Computed values

Calculations on RhPtO4 (Cmmm) with MACE-MPA-0 (machine-learned potential) yield a lowest optical phonon frequency at Γ (imaginary shown as negative) of 39.25 cm-1. With RPBE+D3, we obtain for the (11-20) surface plane of Cu2InAlO4 (R-3m) (slab thickness = 4.6 Å) (remark: doubtful: it includes the strain energy of another functional's geometry) a surface energy of 1.12 J m⁻². Calculations on BiSi15 (P1) (pair in the middle configuration) with DFT (r2SCAN) yield a lattice constant a of 9.175 Å, a b of 9.202 Å, a lattice parameter c of 10.21 Å and a minimum Bi–Bi separation of 3.550 Å. Calculations on the (0 0 1) surface plane of monoclinic Li2CO3 (slab thickness = 5.8 Å) with RPBE (remark: doubtful: it includes the strain energy of another functional's geometry) yield a surface energy of 0.13 J m⁻². With BLYP, we obtain for Si_Ga (next to 1 As and 3 P) in InGa2PAs2 (P3m1) (site fraction 1/8) (remark: doubtful: it includes the strain energy of another functional's geometry) a substitutional energy of 1.18 eV. Calculations on the (0 1 0) surface plane of Mg2CdHg2S2Te3 (Cm) (slab thickness = 6.5 Å) with hybrid DFT (HSE06) yield a computed minimum direct energy gap of 2.536 eV. Calculations on TiGeSi2N4O2 (P1) with DFT-PBE yield an average electron effective mass of 1.99 mₑ. Calculations on a neutral H interstitial in Na3Cl2I (P-3m1) (under +2.4% of biaxial strain in the (0001) plane (on the ordered crystal's own axes), 24-atom cell) with DFT (LDA) yield a computed gap between the highest occupied and lowest unoccupied levels of 0.915 eV. Calculations on InGa3As2Sb2 (Fmm2) with B3LYP (remark: doubtful: it includes the strain energy of another functional's geometry) yield a mixing enthalpy with respect to P-4m2 In2AsSb and P-4m2 Ga2AsSb of 8.529 meV atom⁻¹. Calculations on a (110) film of Pd (thickness ~8 Å, Cu replacing the outermost Pd atoms) with DFT-PBEsol yield a mean density of states in a window of roughly ±0.2 eV centred on EF of 1.427 states/eV per atom. With DFT-PBE, we obtain for the (1 0 0) surface plane of ZnSnO3 (C2/m) (slab thickness = 6.3 Å) a surface energy of 0.55 J m⁻². Calculations on a sheet of ZrTiTe2Se2 with DFT-PBE yield an average nearest-neighbour interatomic distance of 2.683 Å, a thickness t measured between outermost atomic centres of 3.756 Å, a lattice constant a of 3.720 Å, a b of 6.547 Å, an average distance d_avg from Se to the 3 nearest atoms of 2.623 Å and an average distance d_avg from Te to the 3 nearest atoms of 2.867 Å. With DFT-PBEsol, we obtain for GaBAl6N8 (Pm) a V/N of 10.0 A^3/atom. With DFT-PBE, we obtain for CoSn2 (I4/mcm) a lattice constant a of 6.377 Å and a lattice parameter c of 5.485 Å. Measurements on CoSn2 (I4/mcm) find a = 6.361, c = 5.452 Å (C16 (CuAl2 type), X-ray diffraction). With DFT (r2SCAN), we obtain for ordered TiGe0.5Si1.5 (C2) a V/N of 14.4 A^3/atom. Calculations on S_i (q = 0) in Li2CuS2 (Pmm2) (vs. pure elements, 30 atoms/cell) with PET-OMat-S (machine-learned potential) yield a defect formation energy of 0.34 eV.